First-principles data

isolated neutral W–Tl atom pair, lowest electronic state found, unrestricted calculation by scalar-relativistic r2SCAN -> net number of unpaired spins (2.6 Å apart) 5
isolated neutral Ar–Br atom pair, lowest electronic state found, unrestricted calculation by scalar-relativistic r2SCAN -> net number of unpaired spins (0.2 Å apart) 1, net number of unpaired spins (0.25 Å apart) 1, net number of unpaired spins (0.3 Å apart) 1, net number of unpaired spins (0.35 Å apart) 1, net number of unpaired spins (0.4 Å apart) 1, net number of unpaired spins (0.45 Å apart) 1
isolated neutral V–Sb atom pair, lowest electronic state found, unrestricted calculation by scalar-relativistic r2SCAN (remark: spin-contaminated, so the true ground state's may differ) -> net number of unpaired spins (0.3 Å apart) 2, net number of unpaired spins (0.4 Å apart) 0.00, net number of unpaired spins (2 Å apart) 2, net number of unpaired spins (2.2 Å apart) 2, net number of unpaired spins (2.4 Å apart) 2
isolated neutral Mn–Br atom pair, lowest electronic state found, unrestricted calculation by scalar-relativistic ωB97M-V (remark: unlike r2SCAN's) -> net number of unpaired spins (0.35 Å apart) 0.00, net number of unpaired spins (0.4 Å apart) 0.00, net number of unpaired spins (2 Å apart) 4
an isolated pair of neutral P and V atoms, lowest electronic state found, spin-unrestricted by scalar-relativistic Hartree-Fock (remark: unlike r2SCAN's) -> net number of unpaired spins (0.35 Å apart) 2, net number of unpaired spins (0.4 Å apart) 2, net number of unpaired spins (0.8 Å apart) 4, net number of unpaired spins (1.5 Å apart) 4
isolated neutral Cs–Hf atom pair, lowest electronic state found, unrestricted calculation by scalar-relativistic r2SCAN (remark: spin-contaminated, so the true ground state's may differ) -> net number of unpaired spins (0.5 Å apart) 1
isolated neutral Ga–Cs atom pair, lowest electronic state found, unrestricted calculation by scalar-relativistic r2SCAN -> net number of unpaired spins (0.9 Å apart) 2, net number of unpaired spins (1 Å apart) 2, net number of unpaired spins (1.1 Å apart) 2, net number of unpaired spins (1.2 Å apart) 2, net number of unpaired spins (1.3 Å apart) 2, net number of unpaired spins (1.4 Å apart) 2
isolated neutral V–Rb atom pair, lowest electronic state found, unrestricted calculation by scalar-relativistic PBE0 (remark: unlike r2SCAN's) -> net number of unpaired spins (2 Å apart) 4, net number of unpaired spins (2.2 Å apart) 4, net number of unpaired spins (2.4 Å apart) 4
isolated neutral Ti–Kr atom pair, lowest electronic state found, unrestricted calculation by scalar-relativistic r2SCAN -> net number of unpaired spins (0.25 Å apart) 2, net number of unpaired spins (0.3 Å apart) 2, net number of unpaired spins (0.35 Å apart) 2, net number of unpaired spins (0.4 Å apart) 0.00, net number of unpaired spins (0.45 Å apart) 0.00, net number of unpaired spins (0.5 Å apart) 0.00
isolated neutral Fe–Cd atom pair, lowest electronic state found, unrestricted calculation by scalar-relativistic Hartree-Fock (remark: unlike r2SCAN's) -> net number of unpaired spins (1.5 Å apart) 6, net number of unpaired spins (1.6 Å apart) 6, net number of unpaired spins (1.8 Å apart) 6, net number of unpaired spins (2 Å apart) 6, net number of unpaired spins (2.2 Å apart) 6
isolated neutral O–Hf atom pair, lowest electronic state found, unrestricted calculation by scalar-relativistic MP2 (remark: unlike r2SCAN's) -> net number of unpaired spins (0.4 Å apart) 0.00, net number of unpaired spins (0.6 Å apart) 2, net number of unpaired spins (0.7 Å apart) 2, net number of unpaired spins (0.8 Å apart) 2
an isolated pair of neutral Si atoms, lowest electronic state found, spin-unrestricted by scalar-relativistic ωB97M-V (remark: unlike r2SCAN's) -> net number of unpaired spins (0.125 Å apart) 2